DFT results

| crystal | space group | case | method | result |
|---|---|---|---|---|
| beta-AlAgO2 (010) surface | - | 10.3 Å slab | RPBE | electron affinity (EA) 4.8 eV |
| Pb3SSeTe | P3m1, No. 156 | neutral Se on the Pb site (next to 3 S and 3 Se), 24-atom supercell, elemental reference states | DFT (PBEsol) | defect formation enthalpy ΔHf 2.2 eV |
| GaLiSSe (100) surface | Pmn2_1, No. 31 | 9.7 Å slab | DFT (PBE) | electron affinity (EA) 3.5 eV |
| alpha-Sn | Fd-3m | (311) surface, 12.0 Å film, hydrogen-capped | AM05 | ionisation energy 4.6 eV |